Simulation summary

* half-Heusler ZrRuSb, Ge dopant on a Sb site, 1 out of 8: r²SCAN+SOC substitution energy 1.02 eV